Computed values

monoclinic LiNbSe$_{3}$ (Cc) / r2SCAN shifted to the HSE06 gap / refractive index at long wavelengths 3.19 / electronic permittivity 10.1 / refractive index at 589 nm 3.02 / birefringence at long wavelengths 1.416 / birefringence at 589 nm 0.417 / onset of direct absorption at 1 per μm 1.25 eV
rhombohedral NaTi$_{2}$V$_{3}$O$_{12}$ (R$\bar{3}$c) / r2SCAN shifted to the HSE06 gap / refractive index at long wavelengths 2.10 / electronic permittivity 4.41 / refractive index at 589 nm 2.20 / birefringence at long wavelengths 0.026 / birefringence at 589 nm 0.035 / Abbe number 15
trigonal KSrScBr$_{6}$ (P$\bar{3}$1c) / r2SCAN+rVV10 shifted to the HSE06 gap / refractive index at long wavelengths 1.75 / electronic permittivity 3.08 / refractive index at 589 nm 1.79 / birefringence at long wavelengths 0.014 / birefringence at 589 nm 0.015 / Abbe number 27
monoclinic SrIn$_{2}$Cl$_{4}$ (C2/m) / r2SCAN+rVV10 shifted to the HSE06 gap / refractive index at long wavelengths 1.94 / electronic permittivity 3.78 / refractive index at 589 nm 2.03 / birefringence at long wavelengths 0.108 / birefringence at 589 nm 0.144 / Abbe number 16
monoclinic RbNaTe$_{5}$ (Cm) / r2SCAN+rVV10 shifted to the HSE06 gap / refractive index at long wavelengths 3.65 / electronic permittivity 13.3 / refractive index at 589 nm 4.21 / birefringence at long wavelengths 1.142 / birefringence at 589 nm 2.516 / onset of direct absorption at 1 per μm 0.99 eV
rhombohedral MnSi(BO$_{3}$)$_{2}$ (R$\bar{3}$) / r2SCAN+U shifted to the HSE06 gap / refractive index at long wavelengths 1.75 / electronic permittivity 3.05 / refractive index at 589 nm 1.76 / birefringence at long wavelengths 0.067 / birefringence at 589 nm 0.069 / Abbe number 75
monoclinic C$_{8}$H$_{7}$BrO$_{4}$ (P2$_{1}$/c) / r2SCAN+rVV10 shifted to the HSE06 gap / refractive index at long wavelengths 1.85 / electronic permittivity 3.41 / refractive index at 589 nm 1.97 / birefringence at long wavelengths 0.511 / birefringence at 589 nm 0.692 / Abbe number 6.4
tetragonal Na$_{2}$PmYF$_{8}$ (I$\bar{4}$m2) / r2SCAN shifted to the HSE06 gap / refractive index at long wavelengths 1.47 / electronic permittivity 2.15 / refractive index at 589 nm 1.47 / birefringence at long wavelengths 0.007 / birefringence at 589 nm 0.008 / Abbe number 96
C20H39N5O7 (P1) / r2SCAN+rVV10 shifted to the HSE06 gap / refractive index at long wavelengths 1.60 / electronic permittivity 2.57 / refractive index at 589 nm 1.62 / birefringence at long wavelengths 0.083 / birefringence at 589 nm 0.091 / Abbe number 53
monoclinic Zn$_{3}$(TeO$_{3}$)$_{2}$Cl$_{2}$ (C2/m) / r2SCAN+rVV10 shifted to the HSE06 gap / refractive index at long wavelengths 1.91 / electronic permittivity 3.66 / refractive index at 589 nm 1.96 / birefringence at long wavelengths 0.127 / birefringence at 589 nm 0.138 / Abbe number 28
monoclinic Na$_{3}$Fe$_{5}$O$_{9}$ (C2/c) / r2SCAN+U shifted to the HSE06 gap / refractive index at long wavelengths 1.95 / electronic permittivity 3.79 / refractive index at 589 nm 2.02 / birefringence at long wavelengths 0.048 / birefringence at 589 nm 0.057 / Abbe number 17
monoclinic Cs$_{3}$SbCl$_{2}$F$_{6}$ (C2/m) / r2SCAN shifted to the HSE06 gap / refractive index at long wavelengths 1.46 / electronic permittivity 2.13 / refractive index at 589 nm 1.47 / birefringence at long wavelengths 0.009 / birefringence at 589 nm 0.010 / Abbe number 55